formula, space group, system, theory, remark, result, experimental value
NaZnH3, No. 221, "Mg at the Na position (Mg_Na), 1 out of 8", PBEsol, -, "a-axis lattice constant 3.630 Å; doped-site bond distance d_avg, averaged over the 12 nearest neighbours 2.489 Å; per-atom volume change ΔV/V0 -0.471 %", -
Cu2Al3, No. 139, -, r2SCAN, -, D(E) averaged from about 0.4 eV below to about 0.4 eV above EF 0.314 states/eV per atom, -
Mg4Se3Te(0 1 0) slab, No. 8, t_film = 8.6 Å, LDA, -, theoretical minimum direct band gap 2.601 eV, -
RuAl2B6, No. 166, "neutral vacant B site (Va_B), 36-site supercell, all Δμ = 0 relative to the elemental phases", r2SCAN, -, defect formation energy -0.5 eV, -
Ti3CN2, No. 164, -, LDA, doubtful: it includes the strain energy of another functional's geometry, heat of formation -1.8 eV atom⁻¹, -
Fe6GaBi, No. 187, "neutral vacant Fe site (Va_Fe) (site 1 of 2), 24 atoms per supercell", PBEsol, -, D(E) averaged from about 0.4 eV below to about 0.4 eV above EF 0.821 states/eV per atom; DOS spin polarization near EF -20.65 %; M_tot per cell 37.52 μB; largest on-site spin moment 2.316 μB, -
BiSb3Se2Te4, Cm, -, PBE+D3(BJ), -, a-axis lattice constant 19.77 Å; lattice constant b 4.214 Å; length of lattice vector c 7.308 Å; ρ 6.829 g/cc; mean distance to the closest neighbouring atom 2.989 Å; angle between the a and c axes of the conventional cell 97.03 °, -
ZnSiBi2(11-20) slab, No. 160, t_film = 6.8 Å, PBE, -, mean distance to the closest neighbouring atom 2.660 Å; extent of the slab's atomic coordinates along the surface normal 5.260 Å; closest atom–atom distance 2.402 Å, -
orthorhombic nickel monogermanide(0 1 0) slab, No. 62, t_film = 5.1 Å, optB88-vdW, -, D(E) averaged from about 0.4 eV below to about 0.4 eV above EF 0.548 states/eV per atom, -
TeSeO6, No. 5, "two-dimensional crystal, 1 layer thick", r²SCAN+D4, -, theoretical electronic band gap 3.2 eV, -
MgGeFe4O8, No. 216, -, HSE06, -, largest on-site spin moment 3.796 μB, -
zinc-blende magnesium monoxide, -, -, GW (G0W0@PBEsol), -, theoretical electronic band gap 5.6 eV, "MgO (magnesia, Fm-3m): band gap 7.8 eV"
Y2PtZn(1 1 0) slab, No. 123, t_film = 5.0 Å, r2SCAN, -, D(E) averaged from about 0.2 eV below to about 0.2 eV above EF 0.856 states/eV per atom, -
TiO2(B), C2/m, "(001) surface, 19.0 Å film", SevenNet-0 (machine-learned potential), -, γ_surf 0.4 J/m^2, "TiO2 (rutile, P42/mnm): mean surface energy 2.2 J/m² (anhydrous surface)"
MoVS2Te2, No. 156, "neutral vanadium-on-Mo antisite, 24-site supercell, all Δμ = 0 relative to the elemental phases", PBE+D3(BJ), -, defect formation energy 0.0 eV, -
Li2TaNbO6, No. 146, "neutral vacant Nb site (Va_Nb), 40-site supercell, all Δμ = 0 relative to the elemental phases", MACE-MPA-0 (machine-learned potential), -, defect formation energy 13.9 eV, -
copper aluminium ditelluride (CuAlTe2), No. 122, -, PBE+D4, -, theoretical minimum direct band gap 1.224 eV, band gap 2.06 eV (approximate)
Zr2Ti2Si3Ge, No. 1, "neutral Si-on-Ge antisite (Si_Ge), 32 atoms per supercell", PBEsol, -, average displacement of first-nearest-neighbor atoms away from the defect site -0.026 Å; maximum host-atom displacement 0.049 Å, -
gallium monoselenide (GaSe), -, "neutral vacant Ga site (Va_Ga) in a sheet, Se-rich environment, 36 atoms per supercell", r2SCAN, -, defect formation energy 1.9 eV, -
CoFe, Cmmm, -, PBEsol, -, D(E) averaged from about 0.2 eV below to about 0.2 eV above EF 0.858 states/eV per atom; mean Fermi velocity ⟨vF⟩ 3.611 10⁵ m/s; DOS spin polarization near EF -64.35 %; largest on-site spin moment 2.579 μB, "CoFe (CuZn type, Pm-3m): ordered moment 3 μB (for Fe, ordered state)"
Ga4TeS3Se2, No. 1, -, PBE, -, electron effective mass m* 0.17 m₀, -
ilmenite magnesium metastannate, -, "Li at the Mg position (Li_Mg), 1 out of 8", PBEsol, -, substitution energy E_sub 3.9 eV, -
Cd2SeTe, No. 156, "neutral Te-on-Se antisite (Te_Se), 36 atoms per supercell", LAK, -, theoretical largest gap near EF 0.900 eV; theoretical gap between the highest occupied and lowest unoccupied levels 0.900 eV, -
MnP-type palladium monosilicide, -, "neutral vacant Pd site (Va_Pd), 32 atoms per supercell", PBE, -, average displacement of first-nearest-neighbor atoms away from the defect site -0.090 Å; maximum host-atom displacement 0.197 Å, -